DFT results

| Formula | Space group | Functional | Remark | Volume per atom [Å3/atom] |
|---|---|---|---|---|
| PbSnS2 | P21/m | rev-vdW-DF2 | doubtful | 25.6 |